Calculated properties

[PBEsol (partly with r²SCAN force constants) + T-matrix and Boltzmann transport] 3C-SiC (F4̄3m), Y incorporated on the Si sublattice, charge state +1, 2 unpaired electrons, free-carrier scattering neglected (remark: the same calculation in r2SCAN missed its lab check on dopants that give free carriers; the defect's scattering is probably a little low; leaves out scattering by the defect's spin or reorientation; may not be converged in the phonon mesh; rough, as it's largely extrapolated to long waves; from a small supercell, whose images affect the defect strongly): κ_lat(300 K) at a defect concentration of 1×10²¹ cm⁻³ = 45.0 W/(m·K)
[PBEsol (partly with r²SCAN force constants) + T-matrix and Boltzmann transport] cubic C (Fd3̄m), substitutional Ir impurity, q = -1, defect density 1×10²⁰ cm⁻³, without phonon-carrier scattering (remark: the same calculation in r2SCAN missed its lab check on dopants that give free carriers; from a small supercell, whose images affect the defect strongly; the force constants are rough): lattice thermal conductivity κL at 300 K in the mass-only approximation for defect scattering = 492 W/(m·K), lattice thermal conductivity κL at 300 K including only the force-constant perturbation of the defect = 537 W/(m·K)
[HSE06 (partly with r²SCAN force constants) + T-matrix and Boltzmann transport] rhombohedral GaInZnO₄ (R3m), Mn incorporated on the In sublattice, ordered structure, charge state +1, 3 unpaired electrons, phonon-carrier scattering neglected, defect concentration 1×10²⁰ cm⁻³, directionally averaged (remark: the same calculation in r2SCAN missed its lab check on dopants that give free carriers; leaves out scattering by the defect's spin or reorientation; the change in the bonds probably reaches beyond the atoms calculated; the real, disordered material conducts heat much less well): lattice thermal conductivity κL at 300 K in the mass-only approximation for defect scattering = 23.6 W/(m·K)